Compound, Space group, Method, Formation energy from the elements [eV per atom]
ScHf3C2O2, P3m1, RPA@r2SCAN, -1.86
Ta2MoO8, Cmm2, r2SCAN, -2.73